Within rev-vdW-DF2, the reaction Al(CH3CH(CH2)CH3)F2* → AlF2* + CH3CH(CH2)CH3* on Al-terminated D023-ZrAl3(110) is found to have a Al-C distance in the transition state (breaking bond) of 2.50 Å, a magnitude of the transition state's imaginary frequency (rigid slab) of 87 cm-1, a net Bader charge on the adsorbate in the transition state of -1.27 e and a zero-point correction to the forward barrier of 0.00 eV.